Simulation summary

formula & space group & case & functional & strain-induced change in total energy [meV per atom] & average in-plane stress (σ$_{xx}$ + σ$_{yy}$)/2 (tensile > 0) [GPa] \\
\hline
Ba$_2$SnTiO$_6$ & Fm-3m, cubic & under biaxial strain of -1% in the (001) plane & PET-OMAD-S (machine-learned potential) & 2.636 & -3.251 \\